DFT results

- Y3In (space group P4/mmm): PET-OMat-S (machine-learned potential) volume 30.0 Å³/atom
- Cu2HgTiS4 (space group I-42m): PBE0 volume 20.4 Å³/atom
- Ta4ZnGeC2 (space group P-6m2), cell parameters taken from V4ZnGeC2: DFT (r2SCAN) intrinsic resistivity at 300 K 33.4 μΩ-cm
- PtPd3Mn4 (space group I4/mmm), under uniaxial strain of -2.4% in the [100] direction: DFT (PBEsol) computed E_g 0.00 eV
- SrMg2Bi2 (space group I4/mmm): hybrid DFT (HSE06) computed smallest direct gap 0.527 eV
- In4AlP3Sb2 (space group Imm2), at 6 GPa: vdW-DF-cx computed smallest direct gap 0.452 eV
- Hf2ZrPb3 (space group Cmmm): rev-vdW-DF2 mean density of states in a window of roughly ±0.2 eV centred on E_F 0.457 states/eV per atom
- InGaAl2P4 (space group Cm): hybrid DFT (HSE06) computed smallest direct gap 2.517 eV
- Sr5Al (space group R32): DFT (PBEsol) (remark: without LO-TO splitting) highest Γ-point phonon frequency 131 cm^-1
- ScAlSi (space group P-62m): AM05 mean density of states in a window of roughly ±0.2 eV centred on E_F 0.433 states/eV per atom
- NbNi (space group P4/nmm): DFT (r2SCAN) formation energy per atom -0.14 eV per atom [expt.: NbNi (phase not stated): formation enthalpy -45.2 kJ/mol]
- KRbTl2O2 (space group Cm), ε_biax = -2.4% in the (010) plane: EV93 average high-frequency dielectric constant 4.765, orientationally averaged refractive index in the long-wavelength limit 2.183